Simulation summary

Crystal  Case  Functional  Remark  Change in enthalpy on reaction, ΔH, at 298 K [eV]
reaction Ir(EtCp)(chd)(g) + 35/2 H2(g) → Ir(s) + 13 CH4(g)  chd: 1,3-cyclohexadiene  ωB97M-V with measured sublimation enthalpies  this method missed its lab check  -12.72
reaction Rh(hfac)(CO)2(g) + 3 HCOOH(g) → Rh(s) + 10 CO(g) + 1/2 H2(g) + 6 HF(g)  hfac: hexafluoroacetylacetonate  ωB97M-V with measured sublimation enthalpies  this method missed its lab check  3.02
reaction RuCl2(CO)3(g) + 1/2 N2H4(g) → Ru(s) + 3 CO(g) + 1/2 N2(g) + 2 HCl(g)  -  ωB97M-V with measured sublimation enthalpies  this method missed its lab check  0.21
reaction 2 AlH3(N(CH3)3)(g) + MoI4(g) → Mo(s) + 2 AlHI2(g) + 2 N(CH3)3(g) + 2 H2(g)  -  CCSD(T) with measured sublimation enthalpies  -  -2.74
the reaction Ti(CH3)2Cp2(g) + Si2Cl6(g) + 7 H2(g) → TiSi2(s) + 6 C2H4(g) + 6 HCl(g)  -  ωB97M-V with measured sublimation enthalpies and rev-vdW-DF2's formation energy of the solid  this method missed its lab check  4.87
reaction W(C6H6)2(g) + 5 SiH2Cl2(g) → WSi2(s) + 3 SiCl2(g) + 6 C2H2(g) + 3 H2(g) + 4 HCl(g)  -  ωB97M(2) with measured sublimation enthalpies and rev-vdW-DF2's formation energy of the solid  the same calculation in ωB97M-V missed its lab check  17.56
overall reaction MoCl4(g) + 4 SiH3Cl(g) = MoSi2(s) + 2 SiCl4(g) + 6 H2(g)  -  ωB97M-V with measured sublimation enthalpies and rev-vdW-DF2's formation energy of the solid  this method missed its lab check  -5.67
reaction NbF5(g) + 2 SiCl4(g) + 13/2 H2(g) → NbSi2(s) + 8 HCl(g) + 5 HF(g)  -  ωB97M-V with measured sublimation enthalpies and rev-vdW-DF2's formation energy of the solid  this method missed its lab check  8.28
reaction Al(CH3)3(g) + CoCl2(g) → CoAl(s) + 1/2 C2H6(g) + 2 CH3Cl(g)  -  ωB97M-V with measured sublimation enthalpies and rev-vdW-DF2's formation energy of the solid  this method missed its lab check  -1.69